Calculated properties

| Crystal | Symmetry | Method | Remark | Electron effective mass m* [m_0] |
|---|---|---|---|---|
| MgSiF6 | R-3 | HSE03 | - | 0.57 |
| BiSbO4 (bismuth antimonate) | I41/a | vdW-DF2 | - | 0.78 |
| YAlCO | P63mc | r²SCAN | - | 0.49 |
| LiCaAs | P-6m2 | M11-L | - | 0.93 |
| KHCl2 | R-3m | WC | - | 0.51 |
| Mg6SnS8 | Fm-3m | TM | - | 0.33 |
| LiRhS2 | P-3m1 | PBEsol | doubtful | 0.60 |
| Na2AcYTe3S | Pm | rVV10 | - | 0.50 |
| BeCdSe2 | I-42d | HLE17 | - | 0.22 |
| NiAu2F8 | C2/m | rVV10 | doubtful | 0.82 |
| WMo2STe3Se2 | Cm | r2SCAN+rVV10+SOC | - | 0.59 |
| In2Se2BrI | Cm | rVV10 | doubtful: it relaxed to a cell whose proportions differ from the given one's by over 8% | 0.14 |